Calculated properties

compound & symmetry & case & theory & remark & hole effective mass m$_{h}$* harmonically averaged over directions [mₑ] \\
\hline
CaPS3 & R-3 & sheet, 1 layer & r2SCAN+D4 & - & 1.976 \\
SrY$_{2}$Te$_{4}$ & No. 63 & - & PBEsol & doubtful: the gap is so narrow that the bands may be inverted & 0.375 \\
InGaSe$_{3}$ & No. 36 & 2D sheet, 1 ML & r2SCAN+rVV10 & - & 0.530 \\
Y2ScIn3Se6 & C2/m & - & LDA & - & 0.204 \\